Simulation summary

According to HSE06, cesium rubidium cadmium bromide (CsRbCdBr4) [P2_1/m] has a computed E_g (direct) of 4.39 eV and a computed band gap with SOC of 4.32 eV.